formula	symmetry	case	functional	result
Ta2O5 (tantalum oxide)	Pmmn, no. 59	under biaxial strain of +4.5% in the (001) plane	r2SCAN	highest phonon frequency at q = 0 for the cell used in the calculation 836.4 cm⁻¹; strain energy per atom 86.67 meV per atom; ⟨σ∥⟩ (tension positive) 20.59 GPa
PtAg3	P4/mmm	-	HSE06	formation energy from the elements -0.02 eV atom⁻¹